1. cubic PuRh3 (space group No. 221), (111) surface, t_film = 9.1 Å: rev-vdW-DF2 (remark: doubtful: it includes the strain energy of another functional's geometry) surface energy per unit area 2.2 J/m^2